First-principles data

We ran PET-OMat-S (machine-learned potential) on orthorhombic MnPt$_{5}$ (space group Cmmm) (+2% biaxial strain parallel to (010)) and found that its strain energy is 7.367 meV atom⁻¹ and its direction-averaged in-plane stress σ$_{ip}$ (positive for tension) is 3.678 GPa. When thortveitite-type scandium disilicate (uniaxially strained by -0.5% along [001]) is calculated with GGA-PBEsol, the strain energy is 0.149 meV atom⁻¹ and the stress along the uniaxial loading direction (positive for tension) is -0.830 GPa. When trigonal ordered ZnS$_{0.5}$Te$_{0.5}$ (space group P3m1) (uniaxially strained by +3% along [0001]) is calculated with Stillinger-Weber (force field), the strain energy is 6.455 meV atom⁻¹ and the stress along the uniaxial loading direction (positive for tension) is 2.841 GPa. We ran LCBOP (force field) on cubic C (carbon) (space group Fd$\bar{3}$m) (+3% biaxial strain parallel to (110), zero out-of-plane strain) and found that its strain energy is 36.05 meV atom⁻¹ and its direction-averaged in-plane stress σ$_{ip}$ (positive for tension) is 31.60 GPa.